DFT results

* RhSb₂Th (space group P4/nmm): GGA-PBEsol magnetic moment 0.0 μB/atom
* AuCa₂₆S₂₇ (space group I4/mmm): r²SCAN (remark: the magnetic order is undecided) magnetic moment 0.0 μB/atom
* SmNi4Ge (space group Cmmm): r²SCAN (remark: 4f moments left out) magnetic moment 0.0 μB/atom
* As₆Ni₇Sb₂ (space group P3̄m1): r²SCAN magnetic moment 0.0 μB/atom
* Mg₄PtRh₂ (space group I4/mmm): r²SCAN magnetic moment 0.0 μB/atom
* cubic FLaO (space group F4̄3m): r²SCAN magnetic moment 0.0 μB/atom
* CuHg₃Te₄ (space group P4̄3m): GGA-PBE magnetic moment 0.0 μB/atom
* AlCa₆O₂Sb (space group P4/mmm): r²SCAN magnetic moment 0.0 μB/atom
* Li2Ba3HfSi3 (space group Pmmn): r2SCAN+rVV10 magnetic moment 0.0 μB/atom
* NdPt3B (space group P4mm): r²SCAN (remark: 4f moments left out) magnetic moment 0.0 μB/atom
* AcCuSe₂ (space group Cmc2₁): r²SCAN magnetic moment 0.0 μB/atom
* Ir₂Si₂Tb (space group I4/mmm): r²SCAN (remark: 4f moments left out) magnetic moment 0.0 μB/atom
* Ge3Re4Se6 (space group Imm2): r2SCAN+rVV10 magnetic moment 0.0 μB/atom
* CaCs₃H₅ (space group P4/mmm): r²SCAN magnetic moment 0.0 μB/atom
* UO2F2 (space group R-3m): r2SCAN+rVV10 magnetic moment 0.0 μB/atom
* Os2BeSi (space group Fm-3m): r²SCAN magnetic moment 0.0 μB/atom